Calculated properties

crystal, system, functional, remark, result
the reaction Hf(CpH)Cl* → HfCl* + CpH* on Hf/N-terminated HfN(100), -, r2SCAN+rVV10//rev-vdW-DF2, this method puts whole depositions too far uphill, reaction energy (each species adsorbed separately) 0.85 eV
formation of MoP(PF₃)₃* and NH₃* from Mo(NH₃)P(PF₃)₃* on the Mo/N-terminated (001) facet of β-phase Mo₂N, -, r2SCAN+rVV10//rev-vdW-DF2, this method puts whole depositions too far uphill; the program warned about an electronic state, reaction energy (each species adsorbed separately) -0.98 eV
dissociation of adsorbed Ir(cod)(Cp) into adsorbed Ir(cyclo[CH₂CH₂CHCHCH₂CHCHCH])(Cp) and adsorbed H on Ir(100), "cod: 1,5-cyclooctadiene", optB88-vdW//rev-vdW-DF2, "this method puts whole depositions too far uphill; an adsorbate's ring lies on the surface, and has nearly left its metal", reaction energy (each species adsorbed separately) -3.14 eV
"Si0.5Ge0.5(100)-(2×1), with one H on each dimer atom", "etch step (*Ge)(*Si)SiH2 → the surface without it + SiH2(g) (SiH2 leaving; once the site has reacted with 1 H2), at the Si that starts bonded to H at 1.49, H at 1.49, Si at 2.35 and Ge at 2.39 Å, whose 2.39 Å bond breaks, whose 2.35 Å bond breaks, 1.22 nm² cell", HSE06-D3(BJ)//r2SCAN+rVV10, r2SCAN+rVV10 missed its lab check on desorption; one random arrangement of the alloy, reaction energy (to the separated products) 4.92 eV
otherwise H-passivated Ge(110) surface, "reaction SnCl3* + H* → SnCl2* + HCl(g) (elimination from an adsorbed fragment; the group's Cl leaves with the other site's H) at two bonded surface atoms (Ge-SnCl3 and Ge-H), slab model with a 1.36 nm² lateral cell", r2SCAN+rVV10, not checked against measurements; the path's product lies well above the lowest, reaction energy (to the separated products) 2.05 eV
"surface reaction Al(C₂H₅)₂* → Al(C₂H₅)* + C₂H₅* on η2 CuAl(001) (Al/Cu termination, b < c < a setting)", -, RPBE//rev-vdW-DF2, this method puts whole depositions too far uphill, reaction energy (each species adsorbed separately) -0.43 eV
the reaction CH2NH2* → CH2NH* + H* on Al-terminated D023-ZrAl3(110), -, r2SCAN+rVV10//rev-vdW-DF2, not checked against measurements, reaction energy (each species adsorbed separately) 0.34 eV
reaction Co(acac)2* → Co(acac)* + acac* on Co/Si-terminated CoSi2(110), acac: acetylacetonate, optB88-vdW//rev-vdW-DF2, this method puts whole depositions too far uphill, reaction energy (each species adsorbed separately) -1.41 eV
phosphosilicate glass with one P to eight Si (modelled as Si32P4O74), "reaction P=O + HCl → P(Cl)-OH of one molecule with one P=O bond, at one 1.45 Å bond picked as typical, with the attacked P bonded to O at 1.45, O at 1.57, O at 1.57 and O at 1.58 Å, and the double bond's O to 1 P", r2SCAN on r2SCAN+rVV10 geometries, the same calculation in r2SCAN+rVV10 missed its lab check on reaction energies; the glass is a bond-switching model, "reaction energy (from the free gas and the empty glass, negative if favourable) 1.01 eV"
bare GaP(110), "etch step (*Cl)(*PCl)GaCl2 → the surface without it + GaCl3(g) (GaCl3 leaving; once the site has reacted with 3 Cl2), 1.25 nm² cell", rev-vdW-DF2//r2SCAN+rVV10, not checked against measurements, reaction energy (to the separated products) 1.03 eV
reaction H2* → 2 H* on Al-terminated θ-CuAl2(001) precovered with 7.5 I per nm², slab area 1.46 × 10⁻¹⁴ cm² per cell, rev-vdW-DF2, not checked against measurements; the surface itself rearranges; may include a further rebuilding of the surface, reaction energy (each species adsorbed separately) 0.12 eV
the reaction Rh(cod)* → Rh(cyclo[CCH2CH2CHCHCH2CH2CH])* + H* on Rh(100), "cod: 1,5-cyclooctadiene", optB88-vdW//rev-vdW-DF2, this method puts whole depositions too far uphill, reaction energy (each species adsorbed separately) 0.01 eV